N diffusion along the symmetrical [1$\bar{1}$0] tilt boundary (Σ = 3, (111) boundary plane) in body-centred cubic Mo by DFT (PBEsol) (remark: the same calculation in r2SCAN missed its lab check) → activation energy for migration of interstitial N along [1$\bar{1}$0] 1.99 eV, activation energy for migration of interstitial N along [11$\bar{2}$] 2.03 eV
N diffusion along the Σ13 (31-40)[0001] symmetric tilt grain boundary in hcp Ru by RPBE (remark: the same calculation in r2SCAN missed its lab check) → activation energy for migration of interstitial N along [0001] 0.51 eV, activation energy for migration of interstitial N along [5$\bar{7}$20] 1.57 eV
N diffusion along the coincidence interface of Cu(111) with Ta-terminated trigonal Ta2N(0001), near-coincidence 13:9 cell, rotated through 13.9°, Ta$_{2}$N layer under -1.2% and -1.2% in-plane strain by DFT (PBEsol) (remark: the same calculation in r2SCAN missed its lab check; an idealized interface; some host atoms leave their sites in the lowest form; may depend on the cell's width) → activation energy for migration of interstitial N along [$\bar{1}$01] 1.25 eV, activation energy for migration of interstitial N along [1$\bar{2}$1] 1.25 eV
N diffusion along the coincidence interface of Rh(111) with N-terminated TiN(111), near-coincidence 16:13 cell, rotated through 13.9°, TiN layer under -0.4% and -0.4% in-plane strain by DFT (PBEsol) (remark: the same calculation in r2SCAN missed its lab check; an idealized interface) → activation energy for migration of interstitial N along [$\bar{1}$01] 1.20 eV, activation energy for migration of interstitial N along [1$\bar{2}$1] 1.20 eV
intergranular nitrogen diffusion along the Σ3(112)[1$\bar{1}$0] symmetrical tilt boundary in fcc copper by RPBE (remark: the same calculation in r2SCAN missed its lab check) → activation energy for migration of interstitial N along [1$\bar{1}$0] 0.32 eV